Computed values

## RaCaBO3F [#8]
r2SCAN meta-GGA results
mean Bader basin volume (Ra): 28.1 Å³
mean Bader basin volume (Ca): 11.1 Å³
mean Bader basin volume (B): 1.8 Å³
mean Bader basin volume (O): 16.4 Å³
mean Bader basin volume (F): 15.7 Å³

## Au3Ag2Ba [#63]
r2SCAN meta-GGA results
mean Bader basin volume (Ba): 28.1 Å³
mean Bader basin volume (Ag): 19.8 Å³
mean Bader basin volume (Au): 24.9 Å³

## Cu2Ca2Sr [#36]
r²SCAN+rVV10 results
mean Bader basin volume (Sr): 27.0 Å³
mean Bader basin volume (Ca): 26.4 Å³
mean Bader basin volume (Cu): 33.3 Å³

## SnCuRhNi [#216]
r2SCAN meta-GGA results
mean Bader basin volume (Ni): 12.2 Å³
mean Bader basin volume (Rh): 16.7 Å³
mean Bader basin volume (Cu): 11.4 Å³
mean Bader basin volume (Sn): 15.2 Å³

## Ru2Si [#8]
r2SCAN meta-GGA results
mean Bader basin volume (Ru): 14.7 Å³
mean Bader basin volume (Si): 10.3 Å³

## tetrachloro(2,2'-bipyridine)platinum(IV) [#2]
r²SCAN+rVV10 results
mean Bader basin volume (N): 11.6 Å³
mean Bader basin volume (H): 6.1 Å³
mean Bader basin volume (Pt): 21.3 Å³
mean Bader basin volume (C): 10.2 Å³
mean Bader basin volume (Cl): 29.9 Å³

## Ga12Mg17 [#217]
r2SCAN meta-GGA results
mean Bader basin volume (Mg): 8.5 Å³
mean Bader basin volume (Ga): 34.5 Å³

## PdMnLi4O6 [#5]
r²SCAN+U results
mean Bader basin volume (Li): 2.9 Å³
mean Bader basin volume (Mn): 6.5 Å³
mean Bader basin volume (Pd): 10.6 Å³
mean Bader basin volume (O): 12.5 Å³

## Ta2AcTlO7 [#123]
r2SCAN meta-GGA results
mean Bader basin volume (Tl): 31.3 Å³
mean Bader basin volume (Ac): 19.3 Å³
mean Bader basin volume (Ta): 9.5 Å³
mean Bader basin volume (O): 14.5 Å³

## Ba2RuIrO6 [R-3m]
r2SCAN meta-GGA results
mean Bader basin volume (Ba): 21.9 Å³
mean Bader basin volume (Ru): 10.1 Å³
mean Bader basin volume (Ir): 12.1 Å³
mean Bader basin volume (O): 11.9 Å³

## H2ICl2 [#15]
r²SCAN+rVV10 results
mean Bader basin volume (H): 4.2 Å³
mean Bader basin volume (I): 45.3 Å³
mean Bader basin volume (Cl): 35.1 Å³

## Sc2Mg3Ag4 [P-3m1]
r2SCAN meta-GGA results
mean Bader basin volume (Sc): 12.6 Å³
mean Bader basin volume (Mg): 7.6 Å³
mean Bader basin volume (Ag): 31.5 Å³

## Ag2GdSi2 [#139]
r2SCAN meta-GGA results
mean Bader basin volume (Gd): 18.0 Å³
mean Bader basin volume (Ag): 18.8 Å³
mean Bader basin volume (Si): 18.6 Å³

## AcMoB2O6 [#148]
r²SCAN+U results
mean Bader basin volume (Ac): 21.8 Å³
mean Bader basin volume (Mo): 12.6 Å³
mean Bader basin volume (B): 1.6 Å³
mean Bader basin volume (O): 14.5 Å³

## Ti4TaAl3 [P4/mmm]
r2SCAN meta-GGA results
mean Bader basin volume (Ti): 12.6 Å³
mean Bader basin volume (Ta): 24.4 Å³
mean Bader basin volume (Al): 18.8 Å³

## Pt7Rh5 [#12]
r2SCAN meta-GGA results
mean Bader basin volume (Rh): 13.5 Å³
mean Bader basin volume (Pt): 15.6 Å³

## Ga4Cu4Ti3 [#71]
r2SCAN meta-GGA results
mean Bader basin volume (Ti): 11.2 Å³
mean Bader basin volume (Cu): 14.2 Å³
mean Bader basin volume (Ga): 16.4 Å³

## Al3Cu2NiHf3 [#189]
r2SCAN meta-GGA results
mean Bader basin volume (Hf): 14.8 Å³
mean Bader basin volume (Ni): 24.2 Å³
mean Bader basin volume (Cu): 21.9 Å³
mean Bader basin volume (Al): 10.0 Å³

## CaPt3P [I4mm]
r2SCAN meta-GGA results
mean Bader basin volume (Ca): 12.3 Å³
mean Bader basin volume (Pt): 20.5 Å³
mean Bader basin volume (P): 13.3 Å³

## MgPbF6 [#148]
r2SCAN meta-GGA results
mean Bader basin volume (Pb): 12.8 Å³
mean Bader basin volume (Mg): 4.5 Å³
mean Bader basin volume (F): 15.4 Å³

## CoCrMo [#74]
r2SCAN meta-GGA results
mean Bader basin volume (Mo): 15.0 Å³
mean Bader basin volume (Cr): 10.5 Å³
mean Bader basin volume (Co): 11.9 Å³

## Pt7YP2 [#139]
r2SCAN meta-GGA results
mean Bader basin volume (Y): 12.1 Å³
mean Bader basin volume (Pt): 18.1 Å³
mean Bader basin volume (P): 11.2 Å³

## AlZnPd2Sr2 [#72]
r2SCAN meta-GGA results
mean Bader basin volume (Sr): 22.3 Å³
mean Bader basin volume (Pd): 36.4 Å³
mean Bader basin volume (Zn): 16.7 Å³
mean Bader basin volume (Al): 10.2 Å³

## FeNbHfSi2 [#12]
r2SCAN meta-GGA results
mean Bader basin volume (Hf): 13.1 Å³
mean Bader basin volume (Nb): 15.8 Å³
mean Bader basin volume (Fe): 13.2 Å³
mean Bader basin volume (Si): 16.3 Å³

## UTl2LiSe4 [#10]
r²SCAN+rVV10 results
mean Bader basin volume (Li): 4.0 Å³
mean Bader basin volume (Tl): 29.8 Å³
mean Bader basin volume (U): 19.9 Å³
mean Bader basin volume (Se): 33.2 Å³

## C14 Be2Cr
r2SCAN meta-GGA results
mean Bader basin volume (Cr): 12.8 Å³
mean Bader basin volume (Be): 4.4 Å³

## FeMg3O4 [#12]
r²SCAN+U results
mean Bader basin volume (Mg): 4.5 Å³
mean Bader basin volume (Fe): 9.1 Å³
mean Bader basin volume (O): 13.5 Å³

## GaPd2Tb [#62]
r2SCAN meta-GGA results
mean Bader basin volume (Tb): 16.8 Å³
mean Bader basin volume (Pd): 20.8 Å³
mean Bader basin volume (Ga): 14.4 Å³

## PtCa4N [#15]
r2SCAN meta-GGA results
mean Bader basin volume (Ca): 17.4 Å³
mean Bader basin volume (Pt): 54.7 Å³
mean Bader basin volume (N): 23.6 Å³

## CsSi2P3 [#15]
r2SCAN meta-GGA results
mean Bader basin volume (Cs): 35.8 Å³
mean Bader basin volume (Si): 9.1 Å³
mean Bader basin volume (P): 31.2 Å³

## AlFeHf2 [#123]
r2SCAN meta-GGA results
mean Bader basin volume (Hf): 15.9 Å³
mean Bader basin volume (Fe): 17.5 Å³
mean Bader basin volume (Al): 20.0 Å³

## SrCu5 [F-43m]
r2SCAN meta-GGA results
mean Bader basin volume (Sr): 15.8 Å³
mean Bader basin volume (Cu): 15.2 Å³